Calculated properties

formula & symmetry & case & theory & remark & electron affinity [eV] & measured \\
\hline
(110) tetragonal PdKCsH$_{2}$ surface & I4mm, tetragonal & d$_{slab}$ = 9.0 Å & HSEsol & - & 1.5 & - \\
(001) orthorhombic LiO surface & Pnma, orthorhombic & d$_{slab}$ = 6.2 Å & r2SCAN & - & 1.9 & - \\
(100) monoclinic In$_{5}$Cl$_{3}$I$_{2}$ surface & C2/m, monoclinic & d$_{slab}$ = 19.0 Å & r2SCAN & - & 3.4 & - \\
(001) monoclinic SrSeO$_{3}$ surface & P2$_{1}$/m, monoclinic & d$_{slab}$ = 12.5 Å & PBEsol+D3(BJ) & - & 1.9 & - \\
(100) orthorhombic Hg$_{2}$MgTe$_{3}$ surface & Cmc2$_{1}$, orthorhombic & d$_{slab}$ = 20.6 Å & HSE06 & - & 4.2 & - \\
LiO$_{2}$Cl & - & two-dimensional structure & HSEsol & - & 0.8 & - \\
(010) orthorhombic Ag$_{2}$K$_{2}$GeSe$_{4}$ surface & Fddd, orthorhombic & d$_{slab}$ = 13.7 Å & r2SCAN & - & 3.6 & - \\
RbVO3 & Pbcm & (010) surface, 11.3 Å film & r2SCAN & - & 3.2 & - \\
(100) orthorhombic LaMgNO surface & Pca2$_{1}$, orthorhombic & d$_{slab}$ = 8.5 Å & HISS & - & 1.4 & - \\
HfPt4S2Se8 & - & sheet & r2SCAN & - & 4.6 & - \\
K2CdSbH & P21/m & (010) surface, 9.6 Å film & r2SCAN & - & 1.8 & - \\
(100) orthorhombic GaMgNO surface & Pca2$_{1}$, orthorhombic & d$_{slab}$ = 14.0 Å & PBEsol & - & 3.4 & - \\
(010) orthorhombic Hf$_{2}$N$_{2}$Se surface & Immm, orthorhombic & d$_{slab}$ = 12.3 Å & HISS & - & 2.5 & - \\
(001) triclinic BaSiTe$_{3}$ surface & P$\bar{1}$, triclinic & d$_{slab}$ = 7.9 Å & PBEsol+D3(BJ) & - & 3.7 & - \\
rhombohedral Sr$_{2}$SeBr$_{2}$ & R$\bar{3}$m, rhombohedral & two-dimensional structure, number of layers: 3 & rVV10 & - & 3.5 & - \\
(001) orthorhombic PbSr$_{2}$ surface & Pnma, orthorhombic & d$_{slab}$ = 10.1 Å & r2SCAN & - & 2.4 & - \\
(001) monoclinic AlCsSe$_{2}$ surface & C2/c, monoclinic & d$_{slab}$ = 5.5 Å & rSCAN & - & 2.1 & - \\
CoAlCl6 & C2 & sheet, 3 layers & HISS & - & 4.9 & - \\
(110) cubic AlTl$_{2}$NaF$_{6}$ surface & Fm$\bar{3}$m, cubic & d$_{slab}$ = 5.9 Å & vdW-DF3-opt2 & - & 2.9 & - \\
(11$\bar{2}$0) trigonal GaRbSbH surface & P3m1, trigonal & d$_{slab}$ = 6.5 Å & N12 & - & 2.3 & - \\
(010) monoclinic Al$_{2}$O$_{3}$ surface & P2$_{1}$/c, monoclinic & d$_{slab}$ = 6.0 Å & rSCAN & - & 3.4 & Al2O3 (phase not stated): electron affinity = 1.92 eV \\
(11$\bar{2}$0) rhombohedral RhCoF$_{6}$ surface & R$\bar{3}$, rhombohedral & d$_{slab}$ = 7.4 Å & HISS & doubtful: this k-mesh is coarse for a metal & 7.2 & - \\
(11$\bar{2}$0) trigonal CoRaO$_{6}$At surface & P312, trigonal & d$_{slab}$ = 10.4 Å & r2SCAN+rVV10 & - & 5.2 & - \\
(001) α-Cu$_{2}$BaSe$_{2}$ surface & - & d$_{slab}$ = 21.3 Å & PBEsol & - & 2.3 & - \\
(010) monoclinic Ga$_{5}$P$_{4}$Sb surface & Cm, monoclinic & d$_{slab}$ = 7.9 Å & mBEEF & - & 4.1 & - \\
(001) cubic PdPS surface & P2$_{1}$3, cubic & d$_{slab}$ = 11.6 Å & rMS-RPBEl & - & 4.9 & - \\
(100) tetragonal LiNaTe surface & P4/nmm, tetragonal & d$_{slab}$ = 9.0 Å & sX-LDA & - & 2.7 & - \\
La2O3 & R-3c & (0001) surface, 7.7 Å film & MGGAC & - & 0.4 & La2O3 (P-3m1): electron affinity = 1.9 eV \\
(100) orthorhombic Pb$_{2}$SeTe surface & Pmmn, orthorhombic & d$_{slab}$ = 8.8 Å & HSE06 & - & 3.6 & - \\
(100) tetragonal Ga$_{5}$As$_{4}$Sb surface & I$\bar{4}$, tetragonal & d$_{slab}$ = 13.6 Å & sX-LDA & - & 3.8 & - \\
MgHg2S3 & Imm2 & (010) surface, 12.3 Å film & HISS & - & 4.6 & - \\
(10$\bar{1}$0) trigonal SrRa$_{2}$Po$_{3}$ surface & P$\bar{3}$m1, trigonal & d$_{slab}$ = 4.4 Å & TM & - & 4.2 & - \\